Computed values

At the r²SCAN level, tetragonal Pb2FeO3F in P4/nmm shows a magnetic moment per atom of 0.00 Bohr magnetons per atom.